First-principles data

Task: estimate the PBE result for 2H-silicon carbide (B4-type starting model).
Answer: relative energy vs. the P3m1 polymorph 3.21 meV/atom